Calculated properties

- Ag$_2$CdSiS$_2$Se$_2$ (space group C2): HSE06 shortest distance from Cd to its first shell of neighbours 2.593 Å, longest distance from Cd to its first shell of neighbours 2.673 Å